Simulation summary

CaAlSn [P63/mmc] by r2SCAN => field gradient Vzz (Al) 1.07 ×10²¹ V/m², field gradient's asymmetry (Al) 0.00, quadrupole coupling size (Al) 3.79 MHz, highest NQR line (Al) 1.14 MHz, field gradient Vzz (Sn) -6.39 ×10²¹ V/m², field gradient's asymmetry (Sn) 0.00
Fr4RuO4 [I4/m] by r2SCAN+rVV10 => sizes of spin moments (with spin-orbit coupling, Ru) 1.01 μB